Relaxed structures from a DFT study of the gas-phase oxidative addition Rh(C2H4)Cp + GeH4 → RhH(C2H4)(GeH3)Cp

They can include metastable forms and fragments. Learned potentials proposed many of the starting structures.

A free molecule (7 C, 1 Ge, 13 H and 1 Rh atoms, singlet), relaxed in ωB97X-D3(BJ):
22
pbc="F F F"
Rh 0.098 -0.039 -0.275
C -1.151 0.805 -1.764
H -1.935 0.08 -2.005
H -0.601 1.187 -2.627
C -1.243 1.587 -0.594
H -2.092 1.457 0.085
H -0.804 2.588 -0.573
C 0.287 -0.993 1.74
H 0.619 -0.454 2.627
C -1.057 -1.185 1.328
H -1.943 -0.81 1.84
C -1.049 -1.976 0.131
H -1.931 -2.295 -0.424
C 0.296 -2.277 -0.199
H 0.636 -2.873 -1.044
C 1.136 -1.634 0.772
H 2.223 -1.689 0.816
Ge 1.577 1.739 0.27
H 1.101 2.466 1.554
H 1.686 2.825 -0.824
H 3.014 1.242 0.558
H 1.132 0.247 -1.392
